RPBE//rev-vdW-DF2 gives SiH2OC(CH3)(CHC(CH3)(O)) adsorbed on the Rh(100) surface (remark: the same calculation in rev-vdW-DF2 missed its lab check; some starts fell apart, so it may be short-lived) a formation energy (against CH4(g), H2O(g), SiH4(g) and H2(g)) of 5.11 eV. RPBE//rev-vdW-DF2 gives CHCHCHCHC adsorbed on θ-CuAl2(101) (Al/Cu-terminated) (remark: the same calculation in rev-vdW-DF2 missed its lab check) a formation energy (against CH4(g) and H2(g)) of 8.01 eV. rev-vdW-DF2 predicts that SiCl on Si-terminated tetragonal WSi2(112) in the presence of preadsorbed oxygen (12.9 × 10¹⁴ atoms/cm²) (slab cell with a surface area of 1.24 nm²) (remark: this method missed its lab check on clean surfaces; the surface itself rearranges; the layer rearranges into a higher form than its reference, and a lower one may exist; an adsorbed state may be short-lived; may include a further rebuilding of the surface) has a formation energy (against SiH4(g), HCl(g) and H2(g)) of -0.26 eV and a change in adsorption energy from the clean surface (positive if weaker) of 0.86 eV. rev-vdW-DF2 predicts that CH adsorbed on Ir(111) precovered with 5.8 CH3C per nm² (1.03 nm² cell) (remark: this method missed its lab check on clean surfaces) has a formation energy (against CH4(g) and H2(g)) of 0.80 eV and a change in adsorption energy from the clean surface (positive if weaker) of 0.39 eV. HSE06+D3(BJ) gives an O vacancy near the interface of amorphous HfO2 on monolayer WS2 (6.1 Å into the amorphous HfO2 from interface 2, at a site bonded to 3 Hf, Fermi level at the VBM of monolayer WS2, against O2 molecules) (remark: one site in one model; a nearby site is lower; a lower state of another sort isn't counted; not converged with the cell's size; a lower structure may be missing; not checked against measurements) a formation energy (charge +2) of 0.58 eV. RPBE//rev-vdW-DF2 gives CH2OH* on dmpd-precovered Ru(10-15) (1.2 dmpd/nm²) (1.69 nm² cell, dmpd: 2,4-dimethylpentadienyl) (remark: the same calculation in rev-vdW-DF2 missed its lab check on clean surfaces) a formation energy (against CH4(g), H2O(g) and H2(g)) of 1.28 eV. HISS gives the S-on-C substitutional center near the interface of SiO2 with the polar basal planes of 4H-SiC (1.2 Å into the 4H-SiC from interface 1, the Si face, (0001), of 4H-SiC against SiO2, at a site bonded to 4 Si, Fermi level at the VBM of 4H-SiC, against orthorhombic S8 and graphite) (remark: one site in one model; not checked against measurements) a formation energy (charge +2) of -2.26 eV, a formation energy (charge +1) of 0.70 eV and a formation energy (charge 0) of 3.69 eV. hybrid DFT (HSE06) predicts that a germanium vacancy (V_Ge) near the interface of SiO2 with (110)-oriented Si0.75Ge0.25 biaxially strained to match silicon (2.9 Å into Si0.75Ge0.25 from interface 1, 1 Ge/3 Si-bonded site, EF at VBM(Si0.75Ge0.25), Ge reservoir) (remark: one site in one model; the defect moves or rebonds away from this site; not converged with the cell's size; not checked against measurements) has a formation energy (charge +2) of 3.89 eV and a formation energy (charge -3) of 6.06 eV. hybrid DFT (HSE06) predicts that Cl_i in a-In-Ga-Zn-O (In:Ga:Zn = 1:4:1) (at a site where it is a chloride anion at net charge -1, Cl bound to Zn neighbors at 2.24 and 2.50 Å, electron chemical potential at the CBM, μ_Cl = ½μ(Cl2)) (remark: a learned potential made the glass; not checked against measurements; one site in one model) has a formation energy (charge -1) of -1.73 eV. RPBE//rev-vdW-DF2 predicts that adsorbed CH2CH2OH on Mo(110) with preadsorbed CO at 10.7 per nm² (slab cell with a surface area of 1.12 nm²) (remark: the same calculation in rev-vdW-DF2 missed its lab check on clean surfaces) has a formation energy (against CH4(g), H2O(g) and H2(g)) of 4.16 eV and a change in adsorption energy from the clean surface (positive if weaker) of 1.97 eV. DFT (r2SCAN) gives O_i in a-In-Ga-Zn-O (In:Ga:Zn = 2:1:2) (site stable as a peroxide at charge 0, O coordinated by Ga (2.12 Å) and In (2.23 Å), its partner O by Ga (1.94 Å) and Zn (1.97 Å), with EF at the CBM and the chemical potential taken from ½O2) (remark: a learned potential made the glass; not checked against measurements, and a related check on crystals missed; one site in one model) a formation energy (charge -2) of -0.74 eV. DFT (r2SCAN) predicts that O_i near the interfaces of the HfO2/SiO2/Si(001) stack (1.6 Å into the amorphous HfO2 from interface 2, the first interface of SiO2 with HfO2, bonded to 4 Hf at charge -2, Fermi level at the VBM of Si, against O2 molecules) (remark: one site in one model; not checked against measurements) has a formation energy (charge -2) of -3.12 eV. HISS predicts that F_i in a-In-Ga-Zn-O (In:Ga:Zn = 4:1:1) (site where it relaxes to a fluoride ion in the -1 charge state, d(F–In) = 2.08, 2.16, 2.27 Å, EF = EC, μ_F = ½E(F2)) (remark: a learned potential made the glass; not checked against measurements; one site in one model) has a formation energy (charge -1) of -3.84 eV. RPBE//rev-vdW-DF2 gives CH3CH(CH2)OH adsorbed on the Pt (111) facet (remark: the same calculation in rev-vdW-DF2 missed its lab check) a formation energy (against CH4(g), H2O(g) and H2(g)) of 3.21 eV. optB88-vdW//rev-vdW-DF2 gives CH3NC(CH2)NCH2 on η2-CuAl(001), Al/Cu termination, axes chosen so that b < c < a (remark: the same calculation in rev-vdW-DF2 missed its lab check) a formation energy (against CH4(g), NH3(g) and H2(g)) of 3.23 eV. hybrid DFT (HSE06) gives Al on Si's site near the interface of SiO2 on the polar faces of Al0.25Ga0.75N (3.8 Å into the amorphous SiO2 from interface 2, the N face, (000-1), of Al0.25Ga0.75N against SiO2, at a site bonded to 4 O, Fermi level at the VBM of Al0.25Ga0.75N, against fcc Al and Si) (remark: one site in one model; a hybrid's energy for a metal is a doubtful reference; not checked against measurements) a formation energy (charge 0) of 2.60 eV and a formation energy (charge -1) of 3.03 eV. DFT (r2SCAN) gives H interstitial near the Ge(001) interface with HfO2 (0.2 Å into the Ge from interface 1, the upper (001) face of Ge against HfO2, bonded to 1 O at charge +1, bonded to 1 O at charge -1, Fermi level at the VBM of Ge, against H2 molecules) (remark: one site in one model; the H stays a proton, with its electrons on the stack's own atoms; not checked against measurements) a formation energy (charge -1) of 0.05 eV. RPBE//rev-vdW-DF2 gives Ni(CO)3 on the Al-precovered (12.8 atoms nm⁻²), Al/Ni-terminated NiAl(110) surface (slab cell with a surface area of 0.94 nm²) (remark: the same calculation in rev-vdW-DF2 missed its lab check on clean surfaces; the surface itself rearranges) a formation energy (against Ni(s), CH4(g), H2O(g) and H2(g)) of 6.18 eV and a change in adsorption energy from the clean surface (positive if weaker) of 0.65 eV. RPBE//rev-vdW-DF2 predicts that C2_ad on the CoAl(110) facet terminated by both Al and Co and already bearing I adatoms at an areal density of 3.3 nm⁻² (slab cell with a surface area of 0.91 nm²) (remark: the same calculation in rev-vdW-DF2 missed its lab check on clean surfaces) has a formation energy (against CH4(g) and H2(g)) of 4.00 eV. r2SCAN+rVV10//rev-vdW-DF2 gives SiH3 on CH3-covered, Si-terminated Mo3Si(110) (CH3 coverage 7.4 nm⁻²) (slab cell with a surface area of 1.35 nm²) (remark: the same calculation in rev-vdW-DF2 missed its lab check on clean surfaces; the layer rearranges into a lower form than its reference) a formation energy (against SiH4(g) and H2(g)) of -0.50 eV and a change in adsorption energy from the clean surface (positive if weaker) of 0.81 eV. hybrid DFT (HSE06) gives an O vacancy near the interface of amorphous La2O3 on amorphous SiO2 (6.1 Å into the amorphous La2O3 from interface 1, at a site bonded to 4 La, Fermi level at the VBM of amorphous La2O3, against O2 molecules) (remark: one site in one model; includes a wider rearrangement of the stack; not checked against measurements) a formation energy (charge 0) of 6.06 eV and a formation energy (charge -1) of 10.01 eV. optB88-vdW//rev-vdW-DF2 predicts that Zr(C2H5)Cp2Cl adsorbed on Al-terminated D023-ZrAl3(110) (remark: the same calculation in rev-vdW-DF2 missed its lab check) has a formation energy (against Zr(s), CH4(g), HCl(g) and H2(g)) of 8.16 eV. hybrid DFT (HSE06) predicts that near-interfacial O_i defect in an a-ZrO2/a-Al2O3 stack (d = 5.5 Å into a-Al2O3 (interface 1), coordination 2 Al + 1 O for charge 0 and 4 Al for charge -2, Fermi level at the a-ZrO2 valence-band maximum, μ from O2 molecules) (remark: one site in one model; includes a wider rearrangement of the stack; not converged with the cell's size; not checked against measurements) has a formation energy (charge 0) of 1.39 eV. hybrid DFT (HSE06) gives Al on In's site near the interface of amorphous Al2O3 on amorphous In3GaZn2O8 (2.3 Å into the amorphous In3GaZn2O8 from interface 1, at a site bonded to 5 O, Fermi level at the VBM of amorphous In3GaZn2O8, against fcc Al and tetragonal In) (remark: one site in one model; a hybrid's energy for a metal is a doubtful reference; not checked against measurements) a formation energy (charge +2) of -5.78 eV, a formation energy (charge +1) of -4.62 eV and a formation energy (charge 0) of -3.74 eV.